DFT results

crystal	space group	theory	remark	E_mix (ref. Cd4ZnTe5 and Hg4ZnTe5, both Cm) [meV/atom]
ordered Cd0.3Hg0.5Zn0.2Te	P1, No. 1	DFT-LDA	doubtful: it includes the strain energy of another functional's geometry	2.849